TiCo6Al5 (Cmmm), neutral Co-on-Al antisite (site 1 of 3), 36-atom cell / r2SCAN+rVV10 / average DOS within approximately ±0.4 eV of the Fermi level: 0.393 states/eV per atom / near-EF spin polarization: 37.73 % / net spin magnetic moment per cell: 10.02 μB / largest atomic spin magnetic moment: 2.197 μB
Ga3Al2N4P (Cm) / DFT (LDA) / average DOS within approximately ±0.4 eV of the Fermi level: 0.076 states/eV per atom
ordered CrTa₀.₅Nb₀.₅C₂ (#166), W_Nb, substitution level 1/4 / hybrid DFT (HSE06) / average DOS within approximately ±0.4 eV of the Fermi level: 0.179 states/eV per atom / near-EF spin polarization: -0.11 % / largest atomic spin magnetic moment: 2.564 μB
HfS₂Se₂Sn₂Te₂ (#8) / mTASK / average DOS within approximately ±0.4 eV of the Fermi level: 0.170 states/eV per atom
TiPdAl (P63/mmc) / hybrid DFT (HSE06) / average DOS within approximately ±0.4 eV of the Fermi level: 0.502 states/eV per atom
MoW2Ge3Si3 (Amm2) / DFT-PBEsol / average DOS within approximately ±0.4 eV of the Fermi level: 0.193 states/eV per atom / excess enthalpy over a mechanical mixture of Fmm2 WGeSi and Fmm2 MoGeSi: -1.525 meV/atom
MgAu2Ga (P63/mmc) / vdW-DF2 / average DOS within approximately ±0.4 eV of the Fermi level: 0.226 states/eV per atom
AuAgIn (I4mm) / optB88-vdW / average DOS within approximately ±0.4 eV of the Fermi level: 0.281 states/eV per atom
Ag₃S₃Te (#11), Te_Ag[0] (5-fold site), simulation box of 28 atoms / DFT-PBEsol / average DOS within approximately ±0.4 eV of the Fermi level: 0.349 states/eV per atom
Cu₆Pd (#166), Zn_Cu (site 3 of 3), substitution level 1/24 / DFT-PBEsol / average DOS within approximately ±0.4 eV of the Fermi level: 0.304 states/eV per atom
Al₄Pt₇Sn (#8), far configuration / HISS / average DOS within approximately ±0.4 eV of the Fermi level: 0.262 states/eV per atom
χ-Co₃W / hybrid DFT (HSE06) / average DOS within approximately ±0.4 eV of the Fermi level: 0.354 states/eV per atom / near-EF spin polarization: 12.43 % / largest atomic spin magnetic moment: 1.190 μB
C₂HfS₂Sc₃ (#156), v_C[0] (next to 3 Hf and 3 Sc), simulation box of 32 atoms / r2SCAN+SOC / average DOS within approximately ±0.4 eV of the Fermi level: 0.280 states/eV per atom
MgPd₄ScSn₂ (#166), v_Mg[0], simulation box of 32 atoms / DFT-PBEsol / average DOS within approximately ±0.4 eV of the Fermi level: 0.455 states/eV per atom
RhCu2Al3 (P-3m1), neutral Al-on-Rh antisite, 36-atom cell / r2SCAN+D3(BJ) / average DOS within approximately ±0.4 eV of the Fermi level: 0.237 states/eV per atom
AuSb (#166), Bi_Sb, substitution level 1/14 / DFT (r2SCAN) / average DOS within approximately ±0.4 eV of the Fermi level: 0.441 states/eV per atom
Ag2In6Sn (Cm), neutral Sn-on-In antisite (site 6 of 6), 27-atom cell / mBEEF / average DOS within approximately ±0.4 eV of the Fermi level: 0.399 states/eV per atom
BaP₃Zn₃ (#223), v_P[0], simulation box of 28 atoms / hybrid DFT (HSE06) / average DOS within approximately ±0.4 eV of the Fermi level: 0.189 states/eV per atom
C₈MoSi₇ (#119), C_Si[0] (site 2 of 2), simulation box of 32 atoms / DFT-PBEsol (remark: doubtful) / average DOS within approximately ±0.4 eV of the Fermi level: 0.216 states/eV per atom / net spin magnetic moment per cell: 0.027 μB / largest atomic spin magnetic moment: 0.686 μB
Ir₃Mg₂Zn₆ (#12) / hybrid DFT (HSE06) / average DOS within approximately ±0.4 eV of the Fermi level: 0.307 states/eV per atom
AuCaF₄ (#140), v_Au[0], simulation box of 24 atoms / hybrid DFT (HSE06) (remark: doubtful: the average over energy may be far from the value at the Fermi level itself, and can even change the other way) / average DOS within approximately ±0.4 eV of the Fermi level: 0.292 states/eV per atom
C₂PSbTi₄ (#187), Sb_P[0], simulation box of 32 atoms / r2SCAN+SOC / average DOS within approximately ±0.4 eV of the Fermi level: 0.496 states/eV per atom
B11 CuTi / DFT (LDA) / average DOS within approximately ±0.4 eV of the Fermi level: 0.619 states/eV per atom
Sc6InGa (P4/mmm), neutral Sc vacancy (next to 4 In and 8 Sc), 32-atom cell / HISS / average DOS within approximately ±0.4 eV of the Fermi level: 1.034 states/eV per atom